{"compound": "rhombohedral YOF(0001)/tetragonal Bi₂O₂Se(112) junction, fit 2", "method": "r²SCAN+rVV10 with HSE06 band edges", "valence band offset E_v(YOF) − E_v(Bi₂O₂Se) [eV]": -2.36, "conduction band offset E_c(YOF) − E_c(Bi₂O₂Se) [eV]": 3.36}
{"compound": "delafossite CuCrO₂(1-102) with a zinc-blende ZnTe(100) overlayer", "method": "r²SCAN+rVV10", "interfacial work of separation [J m⁻²]": 0.814, "d_min (film–substrate) [Å]": 2.00, "interface dipole potential step ΔV [eV]": 0.549}